First-principles data

PBE predicts that a neutral Sn-site vacancy (V(Sn)) in tetragonal SnHgCu2S4 (I-42m, no. 121) (32-atom host supercell) (remark: doubtful: the moment doesn't fit the electron count, so bands are partly filled on this k-mesh) has a M_tot per cell of 0.772 μB and a highest spin moment of any atom of 0.046 μB. When TiSe (phase not stated) is measured, the formation enthalpy is -222 kJ/mol, or -1.15 eV/atom (298.15 K, provisional value, uncertainty 42 kJ/mol, phase homogeneity range uncertain, calorimetry). PET-OMat-S (machine-learned potential) gives TiSe (P63/mmc) a formation energy of -1.09 eV atom⁻¹.